The reaction Ru(EtCp)(dmpd) → Ru(EtCp)* + dmpd* (Ru(EtCp)(dmpd) = (2,4-dimethylpentadienyl)(ethylcyclopentadienyl)ruthenium) at a full inhibitor layer of trimethoxy(propyl)silane (bound by Si(nPr)(OMe)3 → SiC5H13O2* + CH3O*; 1.7 per nm²) on TiN(100) (clean surface) (1.78 nm² cell, gas at 10 Pa) was studied in transition-state theory on r2SCAN+rVV10 (remark: not checked against measurements; a structure isn't fully relaxed; from a constrained structure, not a true saddle; its electronic state is in doubt; the final products' energy is unknown; with estimated vibrations), where its log10 of the net rate per site in s⁻¹ at 150 °C, for this reaction in the absence of competing ones equals -55.7, its log10 of the net rate per site in s⁻¹ at 250 °C, for this reaction in the absence of competing ones equals -45.4 and its log10 of the net rate per site in s⁻¹ at 350 °C, for this reaction in the absence of competing ones equals -38.3. The reaction HfCp(NMe2)3 → C11H22HfN3* + H* (by C-H scission; HfCp(NMe2)3 = (cyclopentadienyl)tris(dimethylamido)hafnium) at a full inhibitor layer of ethanol (bound by EtOH → C2H5O* + ½ H2; 6.7 per nm²) on clean W(110) (1.48 nm² cell, gas at 10 Pa) was studied in transition-state theory on optB88-vdW//r2SCAN+rVV10 (remark: not checked against measurements; a product has no bond to the surface, and might desorb; an unconfirmed saddle; assumes that the H is carried off; with estimated vibrations), where its log10 of the net rate per site in s⁻¹ at 150 °C, for this reaction in the absence of competing ones equals -24.4, its log10 of the net rate per site in s⁻¹ at 250 °C, for this reaction in the absence of competing ones equals -21.1 and its log10 of the net rate per site in s⁻¹ at 350 °C, for this reaction in the absence of competing ones equals -18.8. Within transition-state theory on HSE06-D3(BJ)//r2SCAN+rVV10, the reaction N-H* + MoO2Cl2 → N-MoO2Cl* + HCl at a full inhibitor layer of butylamine (bound by BuNH2 → C4H11N*; 1.7 per nm²), less one molecule per cell, on amorphous Si3N4 with 4.3 NH2 and 4.3 NH per nm² (1.16 nm² cell, gas at 10 Pa) (remark: not checked against measurements; from a constrained structure, not a true saddle; its edge-sharing tetrahedra may be unusually reactive; one patch of a glass that a learned potential made; the products lie above the transition state; the slab has a lower form; with estimated vibrations) is found to have a log10 of the net rate per site in s⁻¹ at 250 °C, for this reaction in the absence of competing ones of 4.2, a log10 of the net rate per site in s⁻¹ at 400 °C, for this reaction in the absence of competing ones of 4.2 and a log10 of the net rate per site in s⁻¹ at 550 °C, for this reaction in the absence of competing ones of 4.1. The reaction [C4H7O]* + Mo(NtBu)2(NMe2)2 → NMe2* + [C4H7O]Mo(NtBu)2(NMe2)* (Mo(NtBu)2(NMe2)2 = bis(tert-butylimido)bis(dimethylamido)molybdenum) at a full inhibitor layer of butanal (bound by butanal → C4H7O* + ½ H2; 5.9 per nm²), less one molecule per cell, on clean Mo(110) (1.54 nm² cell, gas at 10 Pa) was studied in transition-state theory on optB88-vdW//r2SCAN+rVV10 (remark: not checked against measurements; from a constrained structure, not a true saddle; the final products' energy is unknown; with estimated vibrations), where its log10 of the net rate per site in s⁻¹ at 150 °C, for this reaction in the absence of competing ones equals -59.4, its log10 of the net rate per site in s⁻¹ at 250 °C, for this reaction in the absence of competing ones equals -49.3 and its log10 of the net rate per site in s⁻¹ at 350 °C, for this reaction in the absence of competing ones equals -42.4. Within transition-state theory on rev-vdW-DF2//r2SCAN+rVV10, the reaction [C4H9S]* + TaCl5 → Cl* + [C4H9S]TaCl4 at a full inhibitor layer of butanethiol (bound by BuSH → C4H9S* + ½ H2; 6.1 per nm²) on clean Cu(111) (1.48 nm² cell, gas at 10 Pa) (remark: not checked against measurements; from a constrained structure, not a true saddle; the final products' energy is unknown; the top may be a constrained point on the way into the layer; with estimated vibrations) is found to have a log10 of the net rate per site in s⁻¹ at 250 °C, for this reaction in the absence of competing ones of -42.0, a log10 of the net rate per site in s⁻¹ at 400 °C, for this reaction in the absence of competing ones of -32.7 and a log10 of the net rate per site in s⁻¹ at 550 °C, for this reaction in the absence of competing ones of -26.7. The reaction O-H* + Hf(MeCp)2Me(OMe) → O-Hf(MeCp)2(OMe)* + CH4 (Hf(MeCp)2Me(OMe) = methoxo(methyl)bis(methylcyclopentadienyl)hafnium) at a full inhibitor layer of butylphosphonic acid (bound by BuPO3H2 + OH* → PC4H10O3* + H2O; 3.4 per nm²), less one molecule per cell, on amorphous SiO2 with 4.1 OH per nm² (1.45 nm² cell, gas at 10 Pa) was studied in transition-state theory on optB88-vdW//r2SCAN+rVV10 (remark: not checked against measurements; a spectator ligand has slipped on or left its metal; one patch of a glass that a learned potential made; the slab has a lower form; with estimated vibrations), where its log10 of the net rate per site in s⁻¹ at 150 °C, for this reaction in the absence of competing ones equals -4.1, its log10 of the net rate per site in s⁻¹ at 250 °C, for this reaction in the absence of competing ones equals -4.0 and its log10 of the net rate per site in s⁻¹ at 350 °C, for this reaction in the absence of competing ones equals -3.9. Within transition-state theory on rev-vdW-DF2//r2SCAN+rVV10, the reaction [C4H7O2]* + Hf(NMe2)4 → NMe2* + [C4H7O2]Hf(NMe2)3* (Hf(NMe2)4 = tetrakis(dimethylamido)hafnium) at a full inhibitor layer of butanoic acid (bound by nPrCOOH → C4H7O2* + ½ H2; 6.3 per nm²), less one molecule per cell, on bare Ru(0001) (1.57 nm² cell, gas at 10 Pa) (remark: not checked against measurements; from a constrained structure, not a true saddle; the final products' energy is unknown; with estimated vibrations) is found to have a log10 of the net rate per site in s⁻¹ at 150 °C, for this reaction in the absence of competing ones of -74.9, a log10 of the net rate per site in s⁻¹ at 250 °C, for this reaction in the absence of competing ones of -61.9 and a log10 of the net rate per site in s⁻¹ at 350 °C, for this reaction in the absence of competing ones of -53.0. The reaction Hf(NMe2)4 → Hf(NMe2)3* + NMe2* (Hf(NMe2)4 = tetrakis(dimethylamido)hafnium) at a full inhibitor layer of bis(dimethylamino)dimethylsilane (bound by SiMe2(NMe2)2 → SiC4H12N* + C2H6N*; 1.3 per nm²) on bare C54-phase TiSi2(001) (1.57 nm² cell, gas at 10 Pa) was studied in transition-state theory on optB88-vdW//r2SCAN+rVV10 (remark: not checked against measurements; a product has no bond to the surface, and might desorb; the inhibitors move aside, over an unknown barrier; the product can fall back, so it assumes a further step that takes 1 s; the slab has a lower form; with estimated vibrations), where its log10 of the net rate per site in s⁻¹ at 150 °C, for this reaction in the absence of competing ones equals -39.0, its log10 of the net rate per site in s⁻¹ at 250 °C, for this reaction in the absence of competing ones equals -35.2 and its log10 of the net rate per site in s⁻¹ at 350 °C, for this reaction in the absence of competing ones equals -32.6. Within transition-state theory on rev-vdW-DF2//r2SCAN+rVV10, the reaction Si-H* + aniline → Si-NHPh* + H2 on Si0.5Ge0.5(100)-(2×1), with one H on each dimer atom (1.22 nm² cell, gas at 10 Pa) (remark: this method missed its lab check on sticking probabilities; one random arrangement of the alloy) is found to have a log10 of the net rate per site in s⁻¹ at 150 °C, for this reaction in the absence of competing ones of -13.9, a log10 of the net rate per site in s⁻¹ at 250 °C, for this reaction in the absence of competing ones of -11.3, a log10 of the net rate per site in s⁻¹ at 350 °C, for this reaction in the absence of competing ones of -9.6 and a log10 of the net rate per site in s⁻¹ at 450 °C, for this reaction in the absence of competing ones of -8.3. The reaction OH* + AcOH → OAc* + H2O (AcOH = acetic acid) on amorphous Al2O3 surface with an OH density of 7.2 nm⁻² (1.11 nm² cell, gas at 10 Pa) was studied in transition-state theory on optB88-vdW//r2SCAN+rVV10 (remark: r2SCAN+rVV10 missed its lab check on sticking probabilities; includes a surface proton's move; one patch of a glass that a learned potential made; other bonds change too; the slab has a lower form; with estimated vibrations), where its log10 of the net rate per site in s⁻¹ at 150 °C, for this reaction in the absence of competing ones equals 4.5, its log10 of the net rate per site in s⁻¹ at 250 °C, for this reaction in the absence of competing ones equals 4.5, its log10 of the net rate per site in s⁻¹ at 350 °C, for this reaction in the absence of competing ones equals 4.4 and its log10 of the net rate per site in s⁻¹ at 450 °C, for this reaction in the absence of competing ones equals 4.3. The reaction [C2H3O2]* + HfCl4 → Cl* + [C2H3O2]HfCl3* at a full inhibitor layer of acetic acid (bound by AcOH + OH* → C2H3O2* + H2O; 4.1 per nm²), less one molecule per cell, on amorphous TiO2 surface with an OH density of 4.1 nm⁻² (1.46 nm² cell, gas at 10 Pa) was studied in transition-state theory on HSE06-D3(BJ)//r2SCAN+rVV10 (remark: not checked against measurements; one patch of a glass that a learned potential made; the product can fall back, so it assumes a further step that takes 1 s; with estimated vibrations), where its log10 of the net rate per site in s⁻¹ at 150 °C, for this reaction in the absence of competing ones equals 0.9, its log10 of the net rate per site in s⁻¹ at 250 °C, for this reaction in the absence of competing ones equals 0.4 and its log10 of the net rate per site in s⁻¹ at 350 °C, for this reaction in the absence of competing ones equals -1.6. The reaction O-H* + Hf(OtBu)4 → O-Hf(OtBu)3* + tBuOH (Hf(OtBu)4 = tetrakis(tert-butoxo)hafnium) at a full inhibitor layer of aniline (bound by aniline + OH* → C6H6N* + H2O; 4.2 per nm²), less one molecule per cell, on amorphous HfO2 surface with an OH density of 6.7 nm⁻² (1.19 nm² cell, gas at 10 Pa) was studied in transition-state theory on ωB97M-V//r2SCAN+rVV10 (remark: not checked against measurements; a surface atom is drawn up, over an unknown barrier; an unconfirmed saddle; crowded by its periodic images; one patch of a glass that a learned potential made; with estimated vibrations), where its log10 of the net rate per site in s⁻¹ at 150 °C, for this reaction in the absence of competing ones equals -9.1, its log10 of the net rate per site in s⁻¹ at 250 °C, for this reaction in the absence of competing ones equals -8.3 and its log10 of the net rate per site in s⁻¹ at 350 °C, for this reaction in the absence of competing ones equals -7.9. The reaction O-[C3H9Si]* + MoO2Cl2 → O-MoOCl2(O[C3H9Si])* at a full inhibitor layer of (dimethylamino)trimethylsilane (bound by SiMe3(NMe2) + H* → SiC3H9* + C2H7N; 3.4 per nm²) on (2×1)-reconstructed Si(100) with each dimer capped by one OH and one H (OH groups all on the same side of the row) (1.18 nm² cell, gas at 10 Pa) was studied in transition-state theory on HSE06-D3(BJ)//r2SCAN+rVV10 (remark: not checked against measurements; the product can fall back, so it assumes a further step that takes 1 s; with estimated vibrations), where its log10 of the net rate per site in s⁻¹ at 250 °C, for this reaction in the absence of competing ones equals -22.5, its log10 of the net rate per site in s⁻¹ at 400 °C, for this reaction in the absence of competing ones equals -18.0 and its log10 of the net rate per site in s⁻¹ at 550 °C, for this reaction in the absence of competing ones equals -17.0.